DFT results

C16H13NO7Zn (space group #2)
functional: r2SCAN+rVV10
occupation n_2p per C atom: 2.6
normalized first moment of the occupied C 2p projected density of states about the VBM: -5.18 eV
occupation n_2p per O atom: 4.8
normalized first moment of the occupied O 2p projected density of states about the VBM: -4.10 eV

Ga3Sc2 (space group #63)
functional: r2SCAN
resistivity–mean free path product along the worst axis: 33.8 ×10⁻¹⁶ Ω m²
spin polarization P of the electric current: 18 %

MnRh4 (space group #87)
functional: r2SCAN
elastic shear modulus: 124 GPa
modulus of elasticity: 315 GPa
ν: 0.27
ρ: 11.3 g cm⁻³
B: 229 GPa
universal anisotropy index A^U: 0.49

GaI4Y (space group #12)
functional: r2SCAN+rVV10 shifted to the HSE06 gap
refractive index n (λ → ∞): 2.27
optical dielectric constant: 5.13
refractive index at 589 nm: 2.43
Δn (long-wavelength limit): 0.185
birefringence at 589 nm: 0.290
direct optical absorption onset E_onset at 1 μm⁻¹: 3.05 eV

Na2Tl3InI6 (space group C2/m)
functional: r2SCAN+rVV10
size of the In NMR quadrupolar coupling C_Q: 33.3 MHz
max. NQR freq. (In): 5.50 MHz

Ba3Sb4Sc2 (space group #12)
functional: HSE06
theoretical bandgap energy: 0.36 eV

Gd2YPt2CuIn3 (space group Amm2)
functional: r2SCAN
copper electric field gradient (V_zz): 2.66 ×10²¹ V/m²
(V_xx − V_yy)/V_zz at the Cu site: 0.09
size of the Cu NMR quadrupolar coupling C_Q: 14.2 MHz
max. NQR freq. (Cu): 7.10 MHz

Ge2SbSr2 (space group #127)
functional: r2SCAN+rVV10
bandwidth of hyperbolic dispersion: 0.03 eV
interband ε_2 averaged over 800–2500 nm: 23

Pb2Se3Sn (space group #71)
functional: r2SCAN+rVV10
formation energy: -0.59 eV atom⁻¹

BiCsO5Sr2 (space group #71)
functional: r2SCAN with spin–orbit coupling
valence-band spin splitting: 0.00 meV
linear spin-splitting coefficient for holes: 0.00 eV Å
conduction-electron spin splitting: 0.00 meV
coefficient α of the linear-in-k spin splitting in the conduction band: 0.00 eV Å

CaCrAs2 (space group R-3m)
functional: r2SCAN
resistivity–mean free path product along the worst axis: 127 ×10⁻¹⁶ Ω m²

MgRh8 (space group #139)
functional: r2SCAN
interband part of Im ε(ω) at a photon energy of 0.5 eV: 235
interband part of Im ε(ω) at a photon energy of 0.75 eV: 120
interband part of Im ε(ω) at a photon energy of 1 eV: 82
interband part of Im ε(ω) at a photon energy of 1.25 eV: 65
interband part of Im ε(ω) at a photon energy of 1.5 eV: 48
interband part of Im ε(ω) at a photon energy of 2 eV: 29

Ga2RuSr2 (space group #12)
functional: r2SCAN
absorption cross section per particle volume (C_abs/V) for a small sphere immersed in water, 400 to 700 nm: 23 μm²/μm³
absorption cross section per particle volume (C_abs/V) for a small sphere immersed in water, 700 to 1350 nm: 7.1 μm²/μm³

C2CoLi2O6 (space group #14)
functional: r2SCAN+U shifted to the HSE06 gap
b-axis refractive index at 589 nm: 1.52
n at 589 nm along the indicatrix axis 43° from the crystallographic c axis: 1.52
principal refractive index at 589 nm (22° from a): 1.60

Ba2Np3Se8 (space group #12)
functional: r2SCAN+rVV10
formation energy: -1.81 eV atom⁻¹

AlCuTe4Zn2 (space group #121)
functional: r2SCAN+rVV10
∂E_g/∂p: 98.6 meV/GPa
theoretical bandgap volume deformation potential α_V: -5.46 eV
theoretical rate of change of the minimum vertical gap with the natural logarithm of volume: -5.46 eV
B: 55.4 GPa